First-principles data

crystal  symmetry  method  refractive index at long wavelengths  electronic permittivity  refractive index at 589 nm  birefringence at long wavelengths  birefringence at 589 nm  Abbe number
Mg$_2$P$_2$Se$_6$  R-3  r2SCAN+rVV10 shifted to the HSE06 gap  2.52  6.36  2.68  0.343  0.414  12
BaSnF4  Cmcm  r2SCAN shifted to the HSE06 gap  1.61  2.59  1.64  0.047  0.072  27